Simulation summary

DFT-LDA predicts that the AgInSe₂ (112̄0) surface (P3m1, trigonal) (thickness t = 8.6 Å) has an EA of 5.02 eV.
hybrid DFT (HSE06) predicts that substitutional P on the Te site (P_Te) (4-fold site) in Pt₄AgTe₈ (I4̄m2, tetragonal) (substitution level 1/16) has an average DOS within approximately ±0.4 eV of the Fermi level of 0.239 states/eV per atom.
DFT (r2SCAN) gives SnGe2SiSe4S4 (P2) a V/N of 26.9 Å^3/atom.
hybrid DFT (HSE06) gives the (010) surface of Bi2AsS2 (C2/m) (8.1 Å film) an EA of 5.11 eV.
r2SCAN+rVV10 predicts that TiMo₂Se₆ (P3m1, trigonal) has an a-axis lattice constant of 3.363 Å and a unit-cell parameter c of 19.34 Å.
hybrid DFT (HSE06) predicts that the (11-20) surface of BaSrPdAl (R3m) (11.0 Å film) has an average DOS within approximately ±0.2 eV of the Fermi level of 0.764 states/eV per atom.
DFT (r2SCAN) gives MoWCo₄Ni₂ (Cmmm, orthorhombic) a density of 11.54 g/cm^3, a mean nearest-neighbour (NN) spacing of 2.513 Å, an a-axis lattice constant of 5.103 Å, a b-axis length of 6.996 Å, a unit-cell parameter c of 5.104 Å and an average distance from W to its 12 nearest neighbors of 2.526 Å.
DFT (PBEsol) predicts that the Ni₂Se₃ (0001) surface (R3̄c, rhombohedral) (thickness t = 5.2 Å) has a net spin moment of 0.23 μ_B/atom.